Calculations on InBaH3 (Pm-3m, cubic) with DFT (r2SCAN) yield a cell volume per atom of 16.0 Å3/atom.
Calculations on Ru3Ir2Co (C2/m, monoclinic) with PET-OMat-S (machine-learned potential) (remark: without LO-TO splitting) yield an ω_max(Γ) of 224 1/cm.
With DFT (LDA), we obtain for ordered HfS0.5Se0.75Te0.75 (P3m1, trigonal) (ε_[1-100] = -1%, uniaxial) a D(E) averaged from about 0.4 eV below to about 0.4 eV above EF of 0.217 states/eV per atom.
Calculations on Fe7Ni (C2/m, monoclinic) with DFT (LDA) yield a cell volume per atom of 10.4 Å3/atom.
Calculations on ordered PdGe0.5Si0.5 (P21/m, monoclinic) (+0.75% equibiaxial strain in (010)) with DFT (PBEsol) yield a D(E) averaged from about 0.2 eV below to about 0.2 eV above EF of 0.267 states/eV per atom, an E_strain of 0.423 meV per atom and an average in-plane normal stress (+ tensile, − compressive) of 0.586 GPa.
Calculations on ordered Cd0.1Zn0.9 (Amm2, orthorhombic) (at 2.5 gigapascals) with DFT (r2SCAN) yield a largest Cd–ligand distance in the first coordination shell of 2.940 angstrom and a ΔV/V0 of -2.687 %.
Calculations on ordered InP0.75As0.25 (Amm2, orthorhombic) (ε_[001] = +2%, uniaxial) with DFT (PBEsol) yield a lattice parameter a of 4.167 angstrom, a lattice constant b of 8.331 angstrom, a unit-cell parameter c of 12.09 angstrom, a density of 4.963 g cm⁻³, a mean NN distance of 2.562 angstrom and a min. As–1NN distance of 2.609 angstrom.
Calculations on Li5PS4Cl2 (Amm2, orthorhombic) (+0.5% equibiaxial strain in (001)) with HSE06@PBE yield a theoretical band gap of 3.93 eV.
Calculations on cobaltous iodide (P-3m1, trigonal) with DFT (LDA) yield a D(E) averaged from about 0.2 eV below to about 0.2 eV above EF of 0.890 states/eV per atom, a mean Fermi speed of 2.351 10⁵ m/s, a spin polarisation near the Fermi level of 86.73 % and a largest atomic spin magnetic moment of 0.847 μ_B.
With DFT (PBEsol), we obtain for Sr3HfTi2O9 (P4/mmm, tetragonal) (ε_[001] = -1.2%, uniaxial) a cell volume per atom of 12.4 Å3/atom.
Calculations on KCr11O17 (R3m, rhombohedral) with PBE+U yield a cell volume per atom of 12.9 Å3/atom.
Calculations on FeCoPtNi (Pmmm, orthorhombic) (-0.8% equibiaxial strain in (010)) with DFT (PBEsol) yield a cell volume per atom of 11.8 Å3/atom.
Calculations on ordered WS1.5Te0.5 (Imm2, orthorhombic) (ε_[100] = -0.5%, uniaxial) with PBE+D3(BJ) yield a cell volume per atom of 19.3 Å3/atom.
With DFT (r2SCAN), we obtain for AlSn (P-6m2) (-4.5% uniaxial strain along [0001]) a cell volume per atom of 24.0 Å3/atom.
Calculations on WTiO4 (Pmn21, orthorhombic) (at 4 gigapascals) with MACE-MPA-0 (machine-learned potential) (remark: doubtful: it relaxed to a cell whose proportions differ from the given one's by over 8%) yield a cell volume per atom of 11.3 Å3/atom.
With GFN1-xTB (tight binding), we obtain for ordered Sn0.5Ge0.25Si0.25 (Pmm2, orthorhombic) (ε_[100] = -1.5%, uniaxial) an E_strain of 1.303 meV per atom and an applied uniaxial stress (σ > 0 for tension) of -0.829 GPa.